Task: estimate the r²SCAN result for TbIrGe2 (Immm).
Answer: nearest neighbours (Ir–Ge) 2.45 Å, nearest neighbours (Ge–Ge) 2.47 Å, nearest neighbours (Tb–Ge) 2.94 Å and nearest neighbours (Tb–Ir) 3.17 Å

Q: What does r²SCAN give for Nb3Au (Cmmm, no. 65)?
A: The nearest neighbours (Au–Au) is 2.79 Å and the nearest neighbours (Nb–Nb) is 2.79 Å.